GGA-PBEsol predicts that YInN2 (space group #141) has an elastic constant C13 of 124.5 GPa, an elastic constant C33 of 315.3 GPa, an elastic constant C44 of 112.1 GPa, a Poisson's ratio (Hill average) of 0.257, a longitudinal speed of sound in a polycrystal of 6.482 km/s and a transverse speed of sound in a polycrystal of 3.705 km/s.
GGA-PBEsol predicts that KBeP (space group #194) has an elastic constant C13 of 9.63 GPa, an elastic constant C33 of 78.70 GPa, an elastic constant C44 of 22.37 GPa, a Poisson's ratio (Hill average) of 0.196, a longitudinal speed of sound in a polycrystal of 6.726 km/s and a transverse speed of sound in a polycrystal of 4.135 km/s.